First-principles data

Within DD-r²SCAN, Be on Si's site next to interstitial F in 4H-SiC (space group P63mc) (in its lowest form at each charge) (remark: the pair may not be bound; not checked against measurements) is found to have a lowest principal value of the elastic dipole (positive if it expands the crystal) (charge -3, Fermi level at the valence band top) of 8.6 eV, a middle principal value of the elastic dipole (positive if it expands the crystal) (charge -3, Fermi level at the valence band top) of 11.2 eV and a highest principal value of the elastic dipole (positive if it expands the crystal) (charge -3, Fermi level at the valence band top) of 21.5 eV.
Within HSE06, Rh_Ge in tetragonal germanium(IV) oxide (ground-state structure at each charge state q) (remark: the supercell may bias an open shell's anisotropy; not checked against measurements) is found to have a change in formation energy at a hydrostatic volume change of -1.5% (charge +1, Fermi level at the valence band top) of 78 meV, a change in formation energy at a hydrostatic volume change of +1.5% (charge +1, Fermi level at the valence band top) of -76 meV, a change in formation energy at -2% biaxial strain in the (001) plane (charge +1, Fermi level at the valence band top) of 64 meV, a change in formation energy at +2% biaxial strain in the (001) plane (charge +1, Fermi level at the valence band top) of -68 meV, a change in formation energy at -1% strain under uniaxial stress along [100] (charge +1, Fermi level at the valence band top) of 1 meV and a change in formation energy at +1% strain under uniaxial stress along [100] (charge +1, Fermi level at the valence band top) of -16 meV.
the reaction Ru(Me-amd)2(CO)2* → Ru(CH3NC(CH3)NCH2)(Me-amd)(CO)2* + H* on Ru(10-15) precovered with 5.9 Si per nm² (1.69 nm² cell, Me-amd: N,N'-dimethylacetamidinate) was studied in r²SCAN+rVV10//rev-vdW-DF2 (remark: the same calculation in rev-vdW-DF2 missed its lab check on clean surfaces' barriers; an adsorbed state may be short-lived), where its activation barrier from the adsorbed reactant equals 0.91 eV.
Within r²SCAN on r²SCAN+rVV10 geometries, Zn-substituted γ-InSe (R3m, 2% Zn on the In site, 3.4×10²⁰ cm⁻³) (layered bulk, q = 0 dopants in a periodic supercell, site adjacent to 3 Se and 1 In on the −z side of its layer, cell fixed at the host r2SCAN+rVV10 lattice, dopant site 3m, spin-orbit coupling not included) (remark: not checked against measurements) is found to have a computed band gap of the undoped host of 0.821 eV.
Within rev-vdW-DF2, the band of the skeletal bend at Si bonded to three C and O (mixed with the motion of the slab's own bonds; one mode per cell) at the reacting site after the step O-H* + SiMe3(NMe2) → O-SiMe3* + HNMe2 on Si0.5Ge0.5(100), with OH on each dimer's Si and H on its Ge, on alternate sides of the row (1.2 nm² cell) (remark: one random arrangement of the alloy; the product may have lower forms) is found to have a harmonic wavenumber of 290 cm-1.
the polar Pca2₁ phase of Hf0.5Zr0.5O2 with 6.25 cat.% Sr and 12.5 cat.% Ta (stress-free cell, one SQS of composition Hf13Zr13Ta4Sr2O64, uniform +P to -P reversal, polar ↔ spacer layers) was studied in PBEsol (remark: the same calculation in r2SCAN+rVV10 missed its lab check; another path to the same state is lower; real films switch at far lower fields), where its intrinsic coercive field from the path's steepest slope (forward) equals 9.6 MV/cm and its intrinsic coercive field from the path's steepest slope (backward) equals 9.1 MV/cm.
The band of the C-H stretch of CH bonded to two C and two Ta (4 modes per cell) at the reacting site after the step RuCp2 → Ru(C5H5)* + C5H5* on adsorbate-free Ta(110) (lateral cell size 1.2 nm²) was studied in PBEsol (remark: not checked against measurements; the product may have lower forms), where its infrared intensity (per cell, field normal to the surface) equals 0.9 km/mol.
O out-diffusion at Si-terminated NiSi2(111) (O adlayer at 5.9 at./nm² (3 at./cell), only the most weakly held atom starting below the surface, from its energetically preferred site within a depth of 2.58 Å to its preferred surface site) was studied in RPBE on rescaled rev-vdW-DF2 geometries (remark: not checked against measurements; the layer reconstructs the surface, and other reconstructions may be lower; a whole plane shifted sideways, so it may depend on the slab's size; the saddle leads to a state with a displaced host atom; not the effective barrier, as the route passes a lower minimum that would trap the atom), where its energy of the saddle point relative to the starting site (without zero-point energy) equals 0.08 eV.
An In atom (bonded to 5 O at 2.06 to 2.44 Å and 1 F at 2.11 Å; bonded to the added F; 1.6 Å into the amorphous InGaZnO4 from the interface) at an O vacancy with added F (charge +1; 0.9 Å into the amorphous InGaZnO4 from the interface) in a stack of amorphous HfO2 on amorphous InGaZnO4 was studied in HSE06 ΔSCF (remark: atoms' shifts narrowly missed their lab check; one small model of the interface; includes a wider rearrangement of the stack), where its core-level In 3d binding-energy shift (relative to the same atom without the defect) equals 0.22 eV.
the reaction Co(acac)3(g) + 1/2 Si2H6(g) → CoSi(s) + 9/2 C2H4(g) + 6 CO(g) + 3 H2(g) (acac: acetylacetonate) was studied in r²SCAN+rVV10//rev-vdW-DF2 (remark: this method missed its lab check, putting depositions too far uphill), where its electronic reaction energy equals 11.25 eV, its reaction free energy with each gas at 1 bar (200 °C) equals 1.37 eV, its reaction free energy with each gas at 1 bar (300 °C) equals -0.44 eV and its reaction free energy with each gas at 1 bar (400 °C) equals -2.23 eV.
Within r²SCAN molecular dynamics, one impact of a neutral 25 eV Ne atom on clean Si(100)-p(2×2) asymmetric-dimer surface after addition of 13.5 F/nm² (perpendicular incidence, aimed 0.1 Å off the highest Si atom, path 1.30 Å from F (0.8 Å above the top) and 1.50 Å from F (0.6 Å above the top), substrate at 0 K, depths from the host's highest atom, positive downward, negative above) (remark: one trajectory, not a mean) is found to have a kinetic energy of the projectile (at 0.8 fs) of 25.00 eV, a kinetic energy of the projectile (at 5 fs) of 24.80 eV, a kinetic energy of the projectile (at 9.3 fs) of 22.64 eV, a kinetic energy of the projectile (at 14.1 fs) of 12.96 eV, a kinetic energy of the projectile (at 17.6 fs) of 2.91 eV and a kinetic energy of the projectile (at 24.9 fs) of 4.17 eV.
ZnO in the flat-layer P6_3/mmc-type hexagonal structure (planarity imposed), 25% of cation sites occupied by Be (epitaxial constraint: wurtzite-phase (0001), biaxial strain -3%, single quasirandom configuration, Zn36Be12O48) was studied in r²SCAN+rVV10, where its effective coordination number of Zn equals 3.5, its mean bond length of Zn equals 1.922 Å, its effective coordination number of Be equals 3.1, its mean bond length of Be equals 1.557 Å, its effective coordination number of O equals 2.7 and its mean bond length of O equals 1.746 Å.